DFT results

When the reaction Ru(EtCp)2 → C14H17Ru* + H* (by C-H scission; Ru(EtCp)2 = bis(ethylcyclopentadienyl)ruthenium) at a full inhibitor layer of C6H6 (bound by C6H6 → C6H6*; 2.5 per nm²) on clean (0001) surface of ruthenium (1.57 nm² cell) is calculated with r2SCAN+rVV10 (remark: includes a rearrangement of the surface; the inhibitors move aside, over an unknown barrier), the Bader charge of the reacting Ru atom at the transition state is 0.07 e, the Bader charge of the reacting C atom at the transition state is -0.25 e and the Bader charge of the reacting H atom at the transition state is 0.00 e.